First-principles data

formula  space group  functional  calculated minimum direct energy gap [eV]
LaP5O14 (lanthanum pentaphosphate)  P21/c  DFT-HSE06  7.57